| Crystal | Case | Method | Remark | Electron affinity χ [eV] |
|---|---|---|---|---|
| Ga₂In₂Se₃S | 2D slab | PBEsol+D3 | doubtful | 4.4 |